Calculated properties

Y6WO12 (space group R-3) was studied in HSE06, where its κ<sub>L</sub> along a at 300 K (HSE06, BTE) equals 3.69 W/mK, its b-axis lattice thermal conductivity at 300 K (HSE06, phonon BTE) equals 3.69 W/mK, its κ<sub>L</sub>,c (300 K, BTE, HSE06) equals 4.85 W/mK, its phonon MFP at 50% of cumulative κ<sub>L</sub> at 300 K from the HSE06 Boltzmann transport equation equals 36.0 nm, its HSE06-BTE average κ<sub>lat</sub> at 300 K with no isotope scattering equals 4.08 W/mK and its four-phonon scattering fraction for heat-carrying phonons at 300 K (BTE, HSE06) equals 11.8 %.

Within HSE06, monoclinic GdMoO<sub>4</sub>Cl (space group No. 12) (remark: without scattering by spins) is found to have a κ<sub>L</sub> along a at 300 K (HSE06, BTE) of 1.87 W/mK, a b-axis lattice thermal conductivity at 300 K (HSE06, phonon BTE) of 1.74 W/mK, a κ<sub>L</sub>,c (300 K, BTE, HSE06) of 1.98 W/mK, a HSE06-BTE average κ<sub>lat</sub> at 300 K with no isotope scattering of 1.91 W/mK and a BTE-calculated κ<sub>latt</sub> in the direction of easiest heat flow at 300 K (DFT-HSE06) of 2.20 W/mK.

Within HSE06, monoclinic Mn(SeO<sub>3</sub>)<sub>2</sub> (space group No. 14) (remark: without scattering by spins) is found to have a κ<sub>L</sub> along a at 300 K (HSE06, BTE) of 16.02 W/mK, a b-axis lattice thermal conductivity at 300 K (HSE06, phonon BTE) of 6.58 W/mK, a κ<sub>L</sub>,c (300 K, BTE, HSE06) of 11.82 W/mK, a HSE06-BTE average κ<sub>lat</sub> at 300 K with no isotope scattering of 11.15 W/mK and a BTE-calculated κ<sub>latt</sub> in the direction of easiest heat flow at 300 K (DFT-HSE06) of 16.04 W/mK.

ilmenite-type MgGeO<sub>3</sub> (space group No. 148) was studied in HSE06, where its κ<sub>L</sub> along a at 300 K (HSE06, BTE) equals 17.57 W/mK, its b-axis lattice thermal conductivity at 300 K (HSE06, phonon BTE) equals 17.57 W/mK, its κ<sub>L</sub>,c (300 K, BTE, HSE06) equals 13.64 W/mK, its phonon MFP at 50% of cumulative κ<sub>L</sub> at 300 K from the HSE06 Boltzmann transport equation equals 61.9 nm, its HSE06-BTE average κ<sub>lat</sub> at 300 K with no isotope scattering equals 16.69 W/mK and its four-phonon scattering fraction for heat-carrying phonons at 300 K (BTE, HSE06) equals 3.1 %.

tetragonal ordered Ga<sub>0.5</sub>Al<sub>0.5</sub>Sb (space group No. 115) was studied in HSE06, where its κ<sub>L</sub> along a at 300 K (HSE06, BTE) equals 47.09 W/mK, its b-axis lattice thermal conductivity at 300 K (HSE06, phonon BTE) equals 47.09 W/mK, its κ<sub>L</sub>,c (300 K, BTE, HSE06) equals 42.69 W/mK, its phonon MFP at 50% of cumulative κ<sub>L</sub> at 300 K from the HSE06 Boltzmann transport equation equals 1253.4 nm, its HSE06-BTE average κ<sub>lat</sub> at 300 K with no isotope scattering equals 46.61 W/mK and its four-phonon scattering fraction for heat-carrying phonons at 300 K (BTE, HSE06) equals 18.8 %.

Within HSE06, monoclinic Ca<sub>2</sub>BiScO<sub>6</sub> (space group No. 14) is found to have a κ<sub>L</sub> along a at 300 K (HSE06, BTE) of 3.99 W/mK, a b-axis lattice thermal conductivity at 300 K (HSE06, phonon BTE) of 3.87 W/mK, a κ<sub>L</sub>,c (300 K, BTE, HSE06) of 4.31 W/mK, a phonon MFP at 50% of cumulative κ<sub>L</sub> at 300 K from the HSE06 Boltzmann transport equation of 40.2 nm, a HSE06-BTE average κ<sub>lat</sub> at 300 K with no isotope scattering of 4.14 W/mK and a four-phonon scattering fraction for heat-carrying phonons at 300 K (BTE, HSE06) of 11.4 %.

Within HSE06, tetragonal Al<sub>2</sub>SiTe (space group No. 122) is found to have a κ<sub>L</sub> along a at 300 K (HSE06, BTE) of 16.50 W/mK, a b-axis lattice thermal conductivity at 300 K (HSE06, phonon BTE) of 16.50 W/mK, a κ<sub>L</sub>,c (300 K, BTE, HSE06) of 15.06 W/mK, a phonon MFP at 50% of cumulative κ<sub>L</sub> at 300 K from the HSE06 Boltzmann transport equation of 193.2 nm, a HSE06-BTE average κ<sub>lat</sub> at 300 K with no isotope scattering of 16.82 W/mK and a four-phonon scattering fraction for heat-carrying phonons at 300 K (BTE, HSE06) of 7.7 %.

Within HSE06, rhombohedral Cu3 S3 Tm1 (space group R-3) is found to have a κ<sub>L</sub> along a at 300 K (HSE06, BTE) of 1.36 W/mK, a b-axis lattice thermal conductivity at 300 K (HSE06, phonon BTE) of 1.36 W/mK, a κ<sub>L</sub>,c (300 K, BTE, HSE06) of 1.31 W/mK, a phonon MFP at 50% of cumulative κ<sub>L</sub> at 300 K from the HSE06 Boltzmann transport equation of 20.5 nm, a HSE06-BTE average κ<sub>lat</sub> at 300 K with no isotope scattering of 1.35 W/mK and a four-phonon scattering fraction for heat-carrying phonons at 300 K (BTE, HSE06) of 23.0 %.

Within HSE06, orthorhombic BaZnGeSe<sub>4</sub> (space group No. 40) is found to have a κ<sub>L</sub> along a at 300 K (HSE06, BTE) of 1.04 W/mK, a b-axis lattice thermal conductivity at 300 K (HSE06, phonon BTE) of 1.09 W/mK, a κ<sub>L</sub>,c (300 K, BTE, HSE06) of 2.51 W/mK, a phonon MFP at 50% of cumulative κ<sub>L</sub> at 300 K from the HSE06 Boltzmann transport equation of 20.2 nm, a HSE06-BTE average κ<sub>lat</sub> at 300 K with no isotope scattering of 1.57 W/mK and a four-phonon scattering fraction for heat-carrying phonons at 300 K (BTE, HSE06) of 7.8 %.

monoclinic VOF<sub>2</sub> (space group No. 9) was studied in HSE06 (remark: without scattering by spins), where its κ<sub>L</sub> along a at 300 K (HSE06, BTE) equals 7.36 W/mK, its b-axis lattice thermal conductivity at 300 K (HSE06, phonon BTE) equals 7.36 W/mK, its κ<sub>L</sub>,c (300 K, BTE, HSE06) equals 6.44 W/mK, its HSE06-BTE average κ<sub>lat</sub> at 300 K with no isotope scattering equals 7.06 W/mK and its BTE-calculated κ<sub>latt</sub> in the direction of easiest heat flow at 300 K (DFT-HSE06) equals 7.36 W/mK.

trigonal BaMnTeO<sub>6</sub> (space group No. 149) was studied in HSE06 (remark: without scattering by spins), where its κ<sub>L</sub> along a at 300 K (HSE06, BTE) equals 10.04 W/mK, its b-axis lattice thermal conductivity at 300 K (HSE06, phonon BTE) equals 10.04 W/mK, its κ<sub>L</sub>,c (300 K, BTE, HSE06) equals 4.40 W/mK, its HSE06-BTE average κ<sub>lat</sub> at 300 K with no isotope scattering equals 8.26 W/mK and its BTE-calculated κ<sub>latt</sub> in the direction of easiest heat flow at 300 K (DFT-HSE06) equals 10.04 W/mK.

Within HSE06, ZnAlSbTe (space group R3m) is found to have a κ<sub>L</sub> along a at 300 K (HSE06, BTE) of 16.06 W/mK, a b-axis lattice thermal conductivity at 300 K (HSE06, phonon BTE) of 16.06 W/mK, a κ<sub>L</sub>,c (300 K, BTE, HSE06) of 14.30 W/mK, a phonon MFP at 50% of cumulative κ<sub>L</sub> at 300 K from the HSE06 Boltzmann transport equation of 93.9 nm, a HSE06-BTE average κ<sub>lat</sub> at 300 K with no isotope scattering of 16.09 W/mK and a four-phonon scattering fraction for heat-carrying phonons at 300 K (BTE, HSE06) of 14.6 %.

SrGaP (space group Pnma) was studied in HSE06 (remark: without scattering by electrons; metallic, and in good metals electrons carry most of the heat; the lattice part leaves out scattering by electrons, so may be too high), where its κ<sub>L</sub> along a at 300 K (HSE06, BTE) equals 3.23 W/mK, its b-axis lattice thermal conductivity at 300 K (HSE06, phonon BTE) equals 5.30 W/mK, its κ<sub>L</sub>,c (300 K, BTE, HSE06) equals 3.25 W/mK, its HSE06-BTE average κ<sub>lat</sub> at 300 K with no isotope scattering equals 3.94 W/mK and its BTE-calculated κ<sub>latt</sub> in the direction of easiest heat flow at 300 K (DFT-HSE06) equals 5.30 W/mK.

SrBi2O6 (space group P-31m) was studied in HSE06, where its κ<sub>L</sub> along a at 300 K (HSE06, BTE) equals 7.65 W/mK, its b-axis lattice thermal conductivity at 300 K (HSE06, phonon BTE) equals 7.65 W/mK, its κ<sub>L</sub>,c (300 K, BTE, HSE06) equals 3.48 W/mK, its phonon MFP at 50% of cumulative κ<sub>L</sub> at 300 K from the HSE06 Boltzmann transport equation equals 44.4 nm, its HSE06-BTE average κ<sub>lat</sub> at 300 K with no isotope scattering equals 6.27 W/mK and its four-phonon scattering fraction for heat-carrying phonons at 300 K (BTE, HSE06) equals 6.0 %.

orthorhombic Mg(OH)F (space group No. 62) was studied in HSE06, where its κ<sub>L</sub> along a at 300 K (HSE06, BTE) equals 7.30 W/mK, its b-axis lattice thermal conductivity at 300 K (HSE06, phonon BTE) equals 12.90 W/mK, its κ<sub>L</sub>,c (300 K, BTE, HSE06) equals 6.19 W/mK, its phonon MFP at 50% of cumulative κ<sub>L</sub> at 300 K from the HSE06 Boltzmann transport equation equals 14.1 nm, its HSE06-BTE average κ<sub>lat</sub> at 300 K with no isotope scattering equals 8.86 W/mK and its four-phonon scattering fraction for heat-carrying phonons at 300 K (BTE, HSE06) equals 16.8 %.

orthorhombic NaGe<sub>2</sub>N<sub>3</sub> (space group No. 36) was studied in HSE06, where its κ<sub>L</sub> along a at 300 K (HSE06, BTE) equals 26.87 W/mK, its b-axis lattice thermal conductivity at 300 K (HSE06, phonon BTE) equals 33.52 W/mK, its κ<sub>L</sub>,c (300 K, BTE, HSE06) equals 34.15 W/mK, its phonon MFP at 50% of cumulative κ<sub>L</sub> at 300 K from the HSE06 Boltzmann transport equation equals 197.5 nm, its HSE06-BTE average κ<sub>lat</sub> at 300 K with no isotope scattering equals 32.39 W/mK and its four-phonon scattering fraction for heat-carrying phonons at 300 K (BTE, HSE06) equals 6.1 %.